crystal, symmetry, system, theory, result
Sn2Si6C7Ge, R3m, "neutral C vacancy (site 6 of 7), 48-atom cell", LDA, N(E) within ~0.4 eV of E_F 0.143 states/eV per atom
rhombohedral LaPt4Al3, R-3m, "tin replacing aluminum (Sn_Al) (8-fold site), 1 in every 21 substituted", PBEsol, N(E) within ~0.4 eV of E_F 0.312 states/eV per atom
B2 VRu, Pm-3m, "iron replacing vanadium (Fe_V), 6.25% Fe doping", r2SCAN, N(E) within ~0.4 eV of E_F 0.954 states/eV per atom; spin polarization P close to the Fermi level 51.55 %; total spin magnetic moment of the cell 14.3 μB; maximum site-projected spin moment 3.206 μB
tetragonal ScZr3Rh12, P4/mmm, "neutral antisite zirconium on the rhodium sublattice (Zr_Rh) (site 4 of 5), 32 atoms per supercell", PBEsol, N(E) within ~0.4 eV of E_F 0.820 states/eV per atom
tetragonal ZrCuGe, I4/mmm, -, PBEsol, N(E) within ~0.4 eV of E_F 0.339 states/eV per atom
monoclinic La6Ga2BC, Cm, -, r2SCAN, N(E) within ~0.4 eV of E_F 0.810 states/eV per atom
orthorhombic Ca2IrNi4Sb3, C222, "copper replacing nickel (Cu_Ni) (site 3 of 3), 1 in every 12 substituted", vdW-DF-cx, N(E) within ~0.4 eV of E_F 0.808 states/eV per atom
rhombohedral Au6CuIn3, R-3, -, BEEF-vdW, N(E) within ~0.4 eV of E_F 0.311 states/eV per atom